Simulation summary

| Compound | Symmetry | Functional | Speed of sound (shear waves, polycrystal) [km s⁻¹] | Debye temperature ΘD from the average sound velocity [K] |
|---|---|---|---|---|
| AlB2P2Sb | P3m1 | BEEF-vdW | 4.459 | 569.1 |